Simulation summary

- BaLaBi (100) (I4/mmm), 9.9 Å film: DFT-r2SCAN average nearest-neighbor distance ⟨d_NN⟩ 3.402 Å, film thickness measured between the outermost atomic centers 7.888 Å, smallest interatomic separation 3.219 Å
- GaAl2P3 (10-10) (P31m), 5.8 Å film: DFT-HSE06 average nearest-neighbor distance ⟨d_NN⟩ 2.329 Å, film thickness measured between the outermost atomic centers 4.190 Å, smallest interatomic separation 2.300 Å
- Pd5Sn, slab model of the (110) surface, about 9 Å thick ({111} on the underlying cubic axes), with Ni for the outermost Pd: DFT-PBEsol average nearest-neighbor distance ⟨d_NN⟩ 2.538 Å, distance between the outermost atomic planes 6.755 Å, nearest-neighbour separation between a substitutional atom and the host film 2.475 Å
- Cd2SeTe (Cm), (010) surface, 4.5 Å film: DFT-HSE06 average nearest-neighbor distance ⟨d_NN⟩ 2.628 Å, film thickness measured between the outermost atomic centers 3.249 Å, smallest interatomic separation 2.577 Å
- Sr2AlGeP (010) (P2_1/m), 16.9 Å film: DFT-HSE06 average nearest-neighbor distance ⟨d_NN⟩ 2.601 Å, film thickness measured between the outermost atomic centers 15.00 Å, smallest interatomic separation 2.270 Å
- Ba2TaAs3, slab model of the (100) surface, about 13 Å thick (on the ordered crystal's own axes), with Sb for the outermost As: DFT-PBEsol average nearest-neighbor distance ⟨d_NN⟩ 2.828 Å, distance between the outermost atomic planes 11.15 Å, nearest-neighbour separation between a substitutional atom and the host film 2.839 Å
- InI2, slab model of the (001) surface, about 11 Å thick, with Cl for the outermost I: DFT-PBEsol average nearest-neighbor distance ⟨d_NN⟩ 2.710 Å, distance between the outermost atomic planes 9.163 Å, nearest-neighbour separation between a substitutional atom and the host film 2.391 Å
- SnPt2Se6 (P-31m), sheet, 2 layers: HSE06+D3 average nearest-neighbor distance ⟨d_NN⟩ 2.519 Å, distance between the outermost atomic planes 8.854 Å, average interlayer spacing 6.069 Å
- KCuS (Pnma), (001) surface, 9.3 Å film: DFT-HSE06 average nearest-neighbor distance ⟨d_NN⟩ 2.441 Å, film thickness measured between the outermost atomic centers 8.325 Å, smallest interatomic separation 2.125 Å
- Sc2Sb2Se3Te3 (Cm), ultrathin sheet, 3 layers: r2SCAN+D3(BJ) average nearest-neighbor distance ⟨d_NN⟩ 2.817 Å, distance between the outermost atomic planes 26.90 Å, average interlayer spacing 9.947 Å
- InAl3As3Sb (010) (Cm), 10.4 Å film: DFT-HSE06 average nearest-neighbor distance ⟨d_NN⟩ 2.492 Å, film thickness measured between the outermost atomic centers 9.114 Å, smallest interatomic separation 2.417 Å
- ZrSn2Se6 (P-31m), ultrathin sheet, 1 layer: HSE06+D3 average nearest-neighbor distance ⟨d_NN⟩ 2.702 Å, distance between the outermost atomic planes 3.135 Å, length of lattice vector a 6.615 Å
- Y3Ir2NiAl3 (10-10) (P-62m), 12.0 Å film: DFT-r2SCAN average nearest-neighbor distance ⟨d_NN⟩ 2.659 Å, film thickness measured between the outermost atomic centers 10.76 Å, smallest interatomic separation 2.542 Å
- GdPt2In (10-10) (P6_3/mmc), 3.9 Å film: DFT-PBEsol average nearest-neighbor distance ⟨d_NN⟩ 2.649 Å, film thickness measured between the outermost atomic centers 2.414 Å, smallest interatomic separation 2.619 Å
- Sc3Pt4In (10-10) (R-3m), 4.0 Å film: DFT-r2SCAN average nearest-neighbor distance ⟨d_NN⟩ 2.621 Å, film thickness measured between the outermost atomic centers 2.939 Å, smallest interatomic separation 2.447 Å
- ScHf3Pt2, (110) film, about 8 Å thick (on the ordered crystal's own axes), with Ti for the outermost Sc: DFT-PBEsol average nearest-neighbor distance ⟨d_NN⟩ 2.629 Å, distance between the outermost atomic planes 6.684 Å, nearest-neighbour separation between a substitutional atom and the host film 2.623 Å